Simulation summary

A neutral zinc vacancy in CdZnSSe in Pmm2 (32-atom cell) was studied in PBE (remark: doubtful), where its net spin moment of the cell equals 0.350 μB and its largest spin moment on one atom equals 0.027 μB.